Calculated properties

(2×1) Si$_{0.5}$Ge$_{0.5}$(100) with one chlorine atom chemisorbed on each atom of the surface dimers, etch step (*Ge)GeCl3 + *Si-Cl → *Ge-*Si + GeCl4(g), where the two that stay were already bonded before the step (GeCl4 leaving, with a neighbour's Cl; once the site has reacted with 2 HCl), at the Ge that starts bonded to Cl at 2.15, Cl at 2.15, Cl at 2.16 and Ge at 2.49 Å, whose 2.49 Å bond breaks, 1.22 nm² cell by r2SCAN+rVV10 (remark: includes the strain of a crowded layer; one random arrangement of the alloy) => dipole change Δμ per cell along the outward surface normal (TS minus starting surface) 0.44 e Å, Hirshfeld atomic charge q(Si) of the reacting atom at the TS 0.06 e, Hirshfeld atomic charge q(Cl) of the reacting atom at the TS 0.03 e